crystal; space group; system; observed; theory; remark; result
Rh3NiAl4; P4/mmm; -; -; MACE-MPA-0 (machine-learned potential); -; "elastic stiffness constant C44 111.1 GPa; νH 0.288; longitudinal acoustic velocity (polycrystalline average) 6.522 km/s; speed of sound (shear waves, polycrystal) 3.556 km/s; θD from the mean sound velocity 499.9 K"
SnPbSSe; Cm, no. 8; -; -; MACE-MPA-0 (machine-learned potential); without LO-TO splitting; highest-frequency Γ mode without LO–TO splitting 233 cm-1
AlRhNi2; P4/mmm, no. 123; -; -; PET-OMat-S (machine-learned potential); -; compression modulus 190 GPa
MgHfAs2; C2/m; -; -; DFT-LDA; -; V/N 20 Å^3/atom
Ga3BNAs3; Cm, no. 8; -; -; GGA-PBEsol; -; θD from the mean sound velocity 369.0 K
GaZnBa; P-6m2, no. 187; -; -; WC; -; V/N 28 Å^3/atom
BeNa2GeSe3S; P1, no. 1; biaxial ε∥ = +0.75%, (001) plane; -; r²SCAN; -; "strain energy 0.861 meV per atom; average in-plane stress (σxx + σyy)/2 (tensile > 0) 0.583 GPa"
ordered Si0.75Ge0.25O2; P2, no. 3; -; -; r²SCAN; -; static dielectric constant κ 11
BiNa2Cs; Pmmn, no. 59; -1.5% axial strain in the [010] direction; -; MACE-MPA-0 (machine-learned potential); -; V/N 41 Å^3/atom
La3As2Te; Immm, no. 71; -; -; HSE; -; compression modulus 67 GPa
Zr3Cd2O8; C2/m, no. 12; -; -; r2SCAN+D3(BJ)-ATM; doubtful; directionally averaged hole effective mass (harmonic mean) 1.781 m0
hexagonal Pd2Ge; P-62m, no. 189; biaxial ε∥ = +2%, (0001) plane; -; SOGGA11; -; "density of states N(E) averaged over approximately EF ± 0.2 eV 0.258 states/eV per atom; strain energy 4.464 meV per atom; average in-plane stress (σxx + σyy)/2 (tensile > 0) 2.284 GPa"
GeSiC2; P-6m2; at 3 GPa; -; HSE06+D3(BJ); -; theoretical VBM–CBM gap 2.0 eV
TiHf4Sc; Amm2, no. 38; biaxial ε∥ = -1.2%, (100) plane; -; r²SCAN; -; lowest zone-center optical phonon frequency (negative if imaginary) 92.81 cm-1
Ta2AgCl12; P-1; -; -; HSE06+D3(BJ); doubtful: the average over energy may be far from the value at the Fermi level itself, and can even change the other way; density of states N(E) averaged over approximately EF ± 0.4 eV 0.185 states/eV per atom
Ta2Si3C4Ge; I-4m2, no. 119; biaxial ε∥ = -1.5%, (110) plane; -; optB88-vdW; -; density of states N(E) averaged over approximately EF ± 0.2 eV 0.547 states/eV per atom
alpha-NaS; -; -; formation enthalpy -397 kJ/mol for Na2S2 (298 K); DFT-LDA; -; formation energy from the elements -1.0 eV atom⁻¹
Ba4SeTe3; Pmmm; at 1.5 GPa; -; DFT-LDA; -; theoretical minimum direct energy gap 1.230 eV
Ga3Cu3SiSe8; P-4, no. 81; -; -; HSE; -; theoretical VBM–CBM gap 2.0 eV
Y3As2Bi; P-3m1, no. 164; biaxial ε∥ = +1.6%, (0001) plane; -; GGA-PBEsol; -; "density of states N(E) averaged over approximately EF ± 0.2 eV 0.209 states/eV per atom; strain energy 4.322 meV per atom; average in-plane stress (σxx + σyy)/2 (tensile > 0) 1.661 GPa"
fcc Ca; Fm-3m; +3% uniaxial strain along [111]; -; GW (G0W0@PBEsol); -; "density of states N(E) averaged over approximately EF ± 0.2 eV 1.098 states/eV per atom; mean carrier speed at the Fermi energy 5.435 10⁵ m/s"
Mg2KCsSbAs; Imm2, no. 44; -; -; ωB97X; -; V/N 33 Å^3/atom
CrAg2O2; P-3m1, no. 164; -; -; PBEsol+U; -; V/N 13 Å^3/atom
GaAlIn2As2Sb2; Pm, no. 6; -; -; r²SCAN; -; "minimum first-shell coordination distance d_min of In 2.648 Å; maximum first-shell In–neighbour separation r_max 2.796 Å"